Simulation summary

Calculations on Bi3SeS3 [P21/m] with r2SCAN + spin-orbit coupling (remark: The undoped crystal's own electrons and holes change the coefficient by 10 μV/K or more up to 10²¹ per cm³ at 300 K, up to 10²¹ at 600 K and up to 10²¹ at 900 K, and the second set's often at heavier doping and lower temperature too. Those values, of which some even have their sign reversed, hang on the overlap, and on giving electrons and holes the same relaxation time. r2SCAN can close a real gap. HSE06 gives these bands no gap) yield a Seebeck coefficient along the maximum-conductivity direction at zero doping and T = 900 K of -8 uV/K, an intrinsic Seebeck coefficient along the second most conductive axis at room temperature of -3 uV/K and an intrinsic Seebeck coefficient along the second most conductive axis at 600 K of -7 uV/K.
With r2SCAN + spin-orbit coupling, we obtain for C6H10GdN3O11P2 [C2/c] a Gd orbital moment for magnetization along the b axis of 0.015 μ_B and a Gd orbital magnetic moment (spin quantization axis along [2 0 −3]) of 0.015 μ_B.
With r2SCAN, we obtain for AgCuHgSiS4 [I-4] a root-mean-square displacement of Ag along one axis at 0 K of 0.054 Å, a root-mean-square displacement of Cu along one axis at 0 K of 0.055 Å, a root-mean-square displacement of Hg along one axis at 0 K of 0.046 Å, a root-mean-square displacement of Si along one axis at 0 K of 0.048 Å and a root-mean-square displacement of S along one axis at 0 K of 0.052 Å.
With r2SCAN, we obtain for SrCa2Au2 [Cmc21] a position of the lowest plasmon resonance of 3.29 eV and a width of the transparent window on the high-energy side of the plasmon of 0.00 eV.
Calculations on BaBiO2I [Cmcm] with r2SCAN yield an electron effective mass including polaronic renormalisation of 1.3 m_0.
Calculations on a substitutional vanadium impurity at the Y site in YB3O6 [Ibam] (under the most favorable growth conditions for the defect) with r2SCAN with HSE06 band edges yield a midgap formation energy of 2.14 eV.
Calculations on the 193Ir Mössbauer spectrum of Ba3Ir4Sn4 [I-43m] with r2SCAN yield an Ir Mössbauer ΔEQ of -0.31 mm/s, an iridium electric field gradient (Vzz) of -2.00 ×10²¹ V/m² and an Ir quadrupolar asymmetry parameter ηQ of 0.00.
Calculations on holes in TiAs2O7 [C2/c] with HSE06 + spin-orbit coupling yield a highest power factor normalised by the relaxation time at 900 K of 16 ×10¹⁰ W/(m K² s).
With r2SCAN + spin-orbit coupling, we obtain for Zr2Co [I4/mcm] a Co orbital magnetic moment (spin quantization axis along [110]) of 0.039 μ_B and an orbital moment of Co for c-axis magnetisation of 0.046 μ_B.
With r2SCAN+rVV10, we obtain for LaAuTe2 [Pm] a gold electric field gradient (Vzz) of 50.7 ×10²¹ V/m² and an Au quadrupolar asymmetry parameter ηQ of 0.16.
With r2SCAN, we obtain for CrNi3Ir [P21/m] an iridium electric field gradient (Vzz) of 2.36 ×10²¹ V/m² and an Ir quadrupolar asymmetry parameter ηQ of 0.27.
Calculations on Y3InO [Ama2] with r2SCAN+rVV10 yield an interstitial electron count per f.u. of 0.17.
Calculations on Np2TcIr3P4 [P-4m2] with r2SCAN yield a technetium electric field gradient (Vzz) of -0.74 ×10²¹ V/m², a Tc quadrupolar asymmetry parameter ηQ of 0.50, an absolute value of eQV_zz/h at the technetium nucleus of 2.30 MHz and a frequency of the uppermost Tc NQR line of 0.375 MHz.
Calculations on NiPtSi [Pnma] with r2SCAN yield a Si quadrupolar asymmetry parameter ηQ of 0.19.
Calculations on W on S's site in 2H-WS2 [P63/mmc] with r2SCAN+rVV10 with HSE06 band edges (remark: further charges may be stable) yield an ε(1+/0) − Ev of 0.59 eV, an Ec − ε(1+/0) of 0.98 eV, an ε(0/1-) − Ev of 1.23 eV and an Ec − ε(0/1-) of 0.35 eV.
Calculations on a substitutional P impurity at the Si site in stannite Cu2HgSiTe4 with HSE06 yield an Ec − ε(1+/0) of 0.29 eV.
With r2SCAN + spin-orbit coupling, we obtain for FePt2 [C2/m] a MAE per unit volume of 1.66 MJ/m³, a magnetocrystalline anisotropy energy of 0.45 meV per magnetic atom, a μ₀H_a of 3.9 T, a magnetic hardness parameter √(K/(μ₀M_s²)) of 1.34 and a theoretical (BH)_max of 232 kJ/m³.
Calculations on a substitutional Cl impurity at the O site in Ba2OTe [P4/nmm] with r2SCAN+rVV10 with HSE06 band edges (remark: further charges may be stable) yield an ε(1+/0) − Ev of 2.58 eV and an Ec − ε(1+/0) of 0.02 eV.
With r2SCAN with HSE06 band edges, we obtain for W on Hf's site in HfW2O8 [P213] (in the growth that favours it most) a defect formation energy at the valence band maximum (q = +2) of -4.98 eV, a defect formation energy at the valence band maximum (q = +1) of -1.96 eV, a defect formation energy at the valence band maximum (q = 0) of 1.68 eV, a defect formation energy at the valence band maximum (q = -1) of 5.98 eV and a defect formation energy at the valence band maximum (q = -2) of 12.05 eV.
With r2SCAN+U, we obtain for Ca3Mo2Si3O12 [Ia-3d] (at a temperature of 600 K) a frequency at 50% cumulative lattice thermal conductivity of 73 cm⁻¹ and a frequency at 90% cumulative lattice thermal conductivity of 213 cm⁻¹.
With r2SCAN+rVV10 with HSE06 band edges, we obtain for a substitutional Tm impurity at the Zn site in chalcopyrite ZnSiSb2 a ZPL (h⁺ capture at q = 0) of 0.68 eV, a Franck-Condon shift dFC for capture of a hole by a center of charge 0 of 0.18 eV, an emission peak energy for radiative hole capture in charge state 0 of 0.51 eV and a full width at half maximum of the emission band at room temperature for hole capture at charge 0 of 0.23 eV.
With r2SCAN, we obtain for Y2RhIrB2N2 [P-4m2] an iridium electric field gradient (Vzz) of 41.4 ×10²¹ V/m² and an Ir quadrupolar asymmetry parameter ηQ of 0.00.
With HSE06 + spin-orbit coupling, we obtain for p-type conduction in Cs2UO2Cl4 [C2/m] (remark: The holes are so heavy that they may hop rather than move in bands, which the calculation assumes) a Seebeck coefficient at room temperature and a carrier concentration of 1e+18 cm⁻³ of 750 uV/K, a Seebeck coefficient at room temperature and a carrier concentration of 1e+19 cm⁻³ of 551 uV/K, a Seebeck coefficient at room temperature and a carrier concentration of 1e+20 cm⁻³ of 352 uV/K and a Seebeck coefficient at room temperature and a carrier concentration of 1e+21 cm⁻³ of 151 uV/K.
With r2SCAN + spin-orbit coupling, we obtain for electrons in Sn2O(CN2) [Pccn] a peak τ-scaled power factor σS²/τ at 600 K under the constraint abs(S) ≥ 100 μV K⁻¹ of 21 ×10¹⁰ W/(m K² s).
With HSE06, we obtain for RbTeF6 [R-3m] a size of the largest magnetic moment inside any tellurium atomic sphere of 0.15 μ_B and a size of the largest magnetic moment inside any fluorine atomic sphere of 0.12 μ_B.
Calculations on p-type conduction in orthorhombic CaZrO3 [Pnma] with r2SCAN + spin-orbit coupling yield a highest power factor normalised by the relaxation time at room temperature of 21 ×10¹⁰ W/(m K² s).
Calculations on Cs2NaAu3F12 [R-3] with r2SCAN yield a gold electric field gradient (Vzz) of -18.3 ×10²¹ V/m², an Au quadrupolar asymmetry parameter ηQ of 0.10, an absolute value of eQV_zz/h at the gold nucleus of 242 MHz and a frequency of the uppermost Au NQR line of 121 MHz.
Calculations on Sc2Cr2C3 [C2/m] with r2SCAN + spin-orbit coupling yield a μ_orb of Cr (spins ∥ [−0.84 0 1]) of -0.006 μ_B.
Calculations on TbVO3 [P21/c] with r2SCAN+U shifted to the HSE06 gap yield a long-wavelength refractive index of 2.16, an optical permittivity ε_opt of 4.68, an index of refraction at 589 nm of 2.25, a static electronic birefringence of 0.109, a birefringence (λ = 589 nm) of 0.196 and an Abbe coefficient of 13.
With r2SCAN, we obtain for La3Ni2PtSn3 [P-62m] a platinum electric field gradient (Vzz) of 5.16 ×10²¹ V/m² and a Pt quadrupolar asymmetry parameter ηQ of 0.00.
Calculations on KVO2(SO4) [P212121] with r2SCAN yield a root-mean-square displacement of K along one axis at 0 K of 0.067 Å, a root-mean-square displacement of V along one axis at 0 K of 0.043 Å, a root-mean-square displacement of S along one axis at 0 K of 0.047 Å and a root-mean-square displacement of O along one axis at 0 K of 0.066 Å.
With r2SCAN+rVV10 with HSE06 band edges, we obtain for I4/mcm BaTe2(101) on I41/a BaWO4(001) a VBM of BaTe2 relative to BaWO4 of 3.95 eV and a CBM of BaTe2 relative to BaWO4 of -1.21 eV.